Simulation summary

Crystal & Case & Method & Remark & Core-level Ir 4f7/2 binding-energy shift (relative to Ir bonded to 9 C in gaseous Ir(MeCp)(chd)) [eV] & Initial-state part of the Ir 4f7/2 shift (relative to Ir bonded to 9 C in gaseous Ir(MeCp)(chd)) [eV] & Final-state (screening) part of the Ir 4f7/2 shift (relative to Ir bonded to 9 C in gaseous Ir(MeCp)(chd)) [eV] \\
\hline
low-cristobalite SiO2 (101) facet terminated by single silanols at 4.9/nm² & Ir atom (in C6H8Ir; bonded to 4 C, and to O of the surface) of the adsorbed product of the step O-H* + Ir(MeCp)(chd) → O-Ir(chd)* + MeCpH (chd = 1,3-cyclohexadiene), areal coverage of 0.61 per square nanometer & r2SCAN ΔSCF on r2SCAN+rVV10 geometries & not checked against measurements; the product may have lower forms; less sure for a transition metal in a compound & 0.59 & 0.87 & -0.28 \\